Computed values

Task: estimate the rev-vdW-DF2//PBE0-D3(BJ) result for the gas-phase reaction Zn(C2H5)2 → Zn(C2H5) + C2H5 (remark: not checked against measurements).
Answer: reaction enthalpy ΔrH at T = 298 K 255.0 kJ mol⁻¹

Q: What does ωB97X-D3(BJ) give for the gas-phase abstraction Ru(MeCp)2 + OH → Ru(cyclo[C(CH2)CHCHCHCH])(MeCp) + H2O?
A: The molar reaction entropy ΔrS at T = 298 K and p = 1 bar is 13.6 J/(mol K) and the change in zero-point energy on reaction is -3.0 kJ mol⁻¹.